DFT results

Task: estimate the harmonic transition-state theory on RPBE//rev-vdW-DF2 result for SiH₃N(CH₃)₂* → SiH₂N(CH₃)₂* + H* on O-precovered, Si-terminated tetragonal MoSi₂(112) (12.1 O/nm²) (slab area 1.24 × 10⁻¹⁴ cm² per cell) (remark: the surface itself rearranges; the layer has a lower arrangement that the search missed; may include a further rebuilding of the surface; may be too fast, as any rise to the separated fragments isn't counted).
Answer: log10 of the rate constant of the forward reaction in s⁻¹ at 200 °C 2.7, log10 of the rate constant of the forward reaction in s⁻¹ at 300 °C 4.6 and log10 of the rate constant of the forward reaction in s⁻¹ at 400 °C 6.0

Q: What does harmonic transition-state theory on r²SCAN+rVV10//rev-vdW-DF2 give for the reaction Ni(CH2CHCH2)(Cp)* → Ni(Cp)* + CH2CHCH2* on Al/Ni-terminated NiAl(110) precovered with 12.8 Al per nm² (slab area 0.94 × 10⁻¹⁴ cm² per cell) (remark: the same calculation in rev-vdW-DF2 missed its lab check on clean surfaces' barriers; DFT didn't follow the whole path; may be too fast, as any rise to the separated fragments isn't counted)?
A: The log10 of the rate constant of the forward reaction in s⁻¹ at 200 °C is 8.0, the log10 of the rate constant of the forward reaction in s⁻¹ at 300 °C is 8.9, the log10 of the rate constant of the forward reaction in s⁻¹ at 400 °C is 9.6 and the log10 of the reactive sticking probability at 300 °C is -2.0.

Task: estimate the harmonic transition-state theory on r²SCAN+rVV10//rev-vdW-DF2 result for surface decomposition of CO₂* to CO* + O* on the Al termination of Al₃Ti(110) (remark: the same calculation in rev-vdW-DF2 missed its lab check on barriers).
Answer: log10 of the rate constant of the forward reaction in s⁻¹ at 200 °C 12.3, log10 of the rate constant of the forward reaction in s⁻¹ at 300 °C 12.5, log10 of the rate constant of the forward reaction in s⁻¹ at 400 °C 12.6, log10 of the backward rate constant in site⁻¹ s⁻¹ at 300 °C and unit coverages -2.3 and log10 of the reactive sticking probability at 300 °C 0.0

Q: What does harmonic transition-state theory on r²SCAN+rVV10//rev-vdW-DF2 give for the reaction SiH2N(C(CH3)(NCH(CH3)2))(CH(CH3)2)* → SiHN(C(CH3)(NCH(CH3)2))(CH(CH3)2)* + H* on Ni/Si-terminated NiSi(010) (axes b < a < c) (remark: the same calculation in rev-vdW-DF2 missed its lab check on barriers)?
A: The log10 of the rate constant of the forward reaction in s⁻¹ at 200 °C is 8.9, the log10 of the rate constant of the forward reaction in s⁻¹ at 300 °C is 9.7, the log10 of the rate constant of the forward reaction in s⁻¹ at 400 °C is 10.2 and the log10 of the backward rate constant in site⁻¹ s⁻¹ at 300 °C and unit coverages is 8.6.

Task: estimate the harmonic transition-state theory on optB88-vdW//rev-vdW-DF2 result for the splitting of SiH₂CH₂CHCH₂* into CH₂CHCH₂* and SiH₂* on the NiSi₂(111) surface with silicon as the outermost layer (remark: the same calculation in rev-vdW-DF2 missed its lab check on barriers; no saddle, as the path falls straight to the products).
Answer: log10 of the rate constant of the forward reaction in s⁻¹ at 200 °C 2.8, log10 of the rate constant of the forward reaction in s⁻¹ at 300 °C 4.7, log10 of the rate constant of the forward reaction in s⁻¹ at 400 °C 6.1 and log10 of the backward rate constant in site⁻¹ s⁻¹ at 300 °C and unit coverages 7.5

Task: estimate the harmonic transition-state theory on rev-vdW-DF2 result for the reaction IrCl3* + AlH2* → AlH2Cl* + IrCl2* on Ir(111) (remark: this method missed its lab check on barriers; a bond is so stretched that an adsorbate may be little more than its pieces; no saddle, as the path falls straight to the products).
Answer: log10 of the forward rate constant in site⁻¹ s⁻¹ at 200 °C and unit coverages 10.3, log10 of the forward rate constant in site⁻¹ s⁻¹ at 300 °C and unit coverages 10.9, log10 of the forward rate constant in site⁻¹ s⁻¹ at 400 °C and unit coverages 11.2 and log10 of the backward rate constant in site⁻¹ s⁻¹ at 300 °C and unit coverages -1.9

Task: estimate the harmonic transition-state theory on optB88-vdW//rev-vdW-DF2 result for decomposition of adsorbed CHOH to adsorbed CH and adsorbed OH on the Ni(111) surface (remark: the same calculation in rev-vdW-DF2 missed its lab check on barriers).
Answer: log10 of the rate constant of the forward reaction in s⁻¹ at 200 °C 6.5, log10 of the rate constant of the forward reaction in s⁻¹ at 300 °C 7.6, log10 of the rate constant of the forward reaction in s⁻¹ at 400 °C 8.4 and log10 of the backward rate constant in site⁻¹ s⁻¹ at 300 °C and unit coverages 0.6

Task: estimate the harmonic transition-state theory on r²SCAN+rVV10//rev-vdW-DF2 result for CH₃NHCH₂* dissociation to CH₃NHCH* + H* on Si-terminated RhSi(011), a MnP-type structure indexed with b < a < c (remark: the same calculation in rev-vdW-DF2 missed its lab check on barriers).
Answer: log10 of the rate constant of the forward reaction in s⁻¹ at 200 °C 6.7, log10 of the rate constant of the forward reaction in s⁻¹ at 300 °C 8.0, log10 of the rate constant of the forward reaction in s⁻¹ at 400 °C 8.9 and log10 of the backward rate constant in site⁻¹ s⁻¹ at 300 °C and unit coverages 9.3

Task: estimate the harmonic transition-state theory on RPBE//rev-vdW-DF2 result for surface decomposition of SiCl₃N(CH₃)₂* to SiCl₂N(CH₃)₂* + Cl* on the Si termination of Mo₃Si(110) (remark: an adsorbed state has a lower form, perhaps behind a barrier; the reactant is unbound in this method, so this means little).
Answer: log10 of the rate constant of the forward reaction in s⁻¹ at 200 °C 4.0, log10 of the rate constant of the forward reaction in s⁻¹ at 300 °C 5.3 and log10 of the rate constant of the forward reaction in s⁻¹ at 400 °C 6.1

Q: What does harmonic transition-state theory on rev-vdW-DF2 give for the dissociation of adsorbed CH₃N(CH₂)CH₃ into adsorbed CH₃N(CH₂)CH₂ and H on Pt(111) (remark: this method missed its lab check on barriers)?
A: The log10 of the rate constant of the forward reaction in s⁻¹ at 200 °C is 8.5, the log10 of the rate constant of the forward reaction in s⁻¹ at 300 °C is 9.6, the log10 of the rate constant of the forward reaction in s⁻¹ at 400 °C is 10.4 and the log10 of the backward rate constant in site⁻¹ s⁻¹ at 300 °C and unit coverages is 7.5.

Task: estimate the harmonic transition-state theory on rev-vdW-DF2 result for Ti(NH₃)Cl(ads) → Ti(NH₃)(ads) + Cl(ads) on TiN(100) with mixed N/Ti termination (remark: this method missed its lab check on barriers).
Answer: log10 of the rate constant of the forward reaction in s⁻¹ at 200 °C 1.3, log10 of the rate constant of the forward reaction in s⁻¹ at 300 °C 3.5 and log10 of the rate constant of the forward reaction in s⁻¹ at 400 °C 5.1

Task: estimate the harmonic transition-state theory on rev-vdW-DF2 result for the elementary step *N₂H₄ → 2 *NH₂ on Mo(110) in the presence of 12.5 preadsorbed NH species per nm² (slab area 1.12 × 10⁻¹⁴ cm² per cell) (remark: this method missed its lab check on clean surfaces' barriers; the barrier may be too high, as the path starts above the reactants' lowest state).
Answer: log10 of the rate constant of the forward reaction in s⁻¹ at 200 °C 2.0, log10 of the rate constant of the forward reaction in s⁻¹ at 300 °C 3.8, log10 of the rate constant of the forward reaction in s⁻¹ at 400 °C 5.1, log10 of the backward rate constant in site⁻¹ s⁻¹ at 300 °C and unit coverages -16.8 and log₁₀ of the reaction probability per gas-surface collision at 300 °C, without blocking by the layer -7.0